Simulation summary

| compound | symmetry | functional | calculated band gap [eV] |
|---|---|---|---|
| Al₆P₅As | C222, No. 21 | DFT-LDA | 1.4 |